DFT results

| Formula | Space group | Case | Functional | Defect formation enthalpy ΔH<sub>f</sub> [eV] |
|---|---|---|---|---|
| NdNi2Si2 | I4/mmm, #139 | neutral Ni vacancy (V_Ni), Ni-rich chemical potentials | r²SCAN | 1.67 |
| Ba<sub>2</sub>Mg<sub>15</sub>Na<sub>2</sub> | R-3m, No. 166 | neutral vacant Mg site, Mg-rich | r²SCAN+rVV10 | 0.88 |
| ThRhIn | P-62m | neutral Th vacancy, Th-rich | r²SCAN | 3.35 |
| In<sub>2</sub>O<sub>7</sub>Zn<sub>4</sub> | P6<sub>3</sub>/mmc, No. 194 | neutral vacant O site, O-rich | r²SCAN | 1.20 |
| NaTi2O4 | Pnma | neutral O vacancy, O-rich | r²SCAN | 5.77 |
| BiGeTe<sub>3</sub> | P-31m, No. 162 | neutral vacant Bi site, Bi-rich | r²SCAN+rVV10 | 2.25 |
| Ba<sub>2</sub>SiTe<sub>4</sub> | P2<sub>1</sub>/m, No. 11 | neutral vacant Te site, Te-rich | r²SCAN | 1.72 |
| MgGaO(BO3) | Pnma | neutral O vacancy, O-rich | r²SCAN | 5.68 |
| Ga<sub>2</sub>LaPd<sub>2</sub> | P4/nmm, No. 129 | neutral vacant Pd site, Pd-rich | r²SCAN | 1.42 |
| RaZn(CO3)2 | R-3 | neutral O vacancy, O-rich | r²SCAN | 4.36 |
| Au<sub>4</sub>CaZn<sub>2</sub> | I4/mmm, No. 139 | neutral vacant Zn site, Zn-rich | r²SCAN | 1.00 |
| AsNaNb<sub>2</sub>O<sub>8</sub> | P2<sub>1</sub>/c, No. 14 | neutral vacant O site, O-rich | r²SCAN | 2.42 |
| Ga4SnO8 | C2/m | neutral O vacancy, O-rich | r²SCAN | 4.42 |
| Ca<sub>2</sub>GePd<sub>2</sub> | Fdd2, No. 43 | neutral vacant Ca site, Ca-rich | r²SCAN | 2.04 |
| rutile GeO2 | P42/mnm | neutral O vacancy, O-rich | r²SCANh | 5.25 |
| Cu<sub>3</sub>Te<sub>12</sub>Y<sub>7</sub> | P1, No. 1 | neutral vacant Te site, Te-rich | r²SCAN+rVV10 | 3.22 |
| Tl4Nb4O13 | F-43m | neutral O vacancy, O-rich | r²SCAN | -0.24 |
| AlCdCuTe<sub>3</sub> | Cm, No. 8 | neutral vacant Cu site, Cu-rich | r²SCAN | 0.19 |
| MnPt<sub>6</sub>W | P4/mmm, No. 123 | neutral vacant Pt site, Pt-rich | r²SCAN | 0.85 |
| ScHf5N6 | C2/m | neutral N vacancy, N-rich | r²SCAN | 3.73 |
| CuS<sub>3</sub>Ta | Pnma, No. 62 | neutral vacant Cu site, Cu-rich | r²SCAN | 1.57 |
| Hf<sub>3</sub>NZn | Cmcm, No. 63 | neutral vacant N site, N-rich | r²SCAN | 4.81 |
| HgK<sub>2</sub>O<sub>2</sub> | I4/mmm, No. 139 | neutral vacant O site, O-rich | r²SCAN | 2.42 |
| PS<sub>2</sub>Zr<sub>2</sub> | R-3m, No. 166 | neutral vacant S site, S-rich | r²SCAN+rVV10 | 3.41 |